Er-doped polar orthorhombic Hf0.5Zr0.5O2 (Pca2₁) with Er on 6.25% of cation sites and charge-compensating vacancies on 1.56% of O sites, clamped to the polar phase's (111) plane at 0% biaxial strain, in its own lowest orientation, one quasi-random Hf15Zr15Er2O63 cell by r2SCAN+rVV10 → mean Bader charge on Er atoms 2.20 e, mean Bader charge on Hf atoms 2.73 e, mean Bader charge on Zr atoms 2.69 e, mean Bader charge on O atoms -1.36 e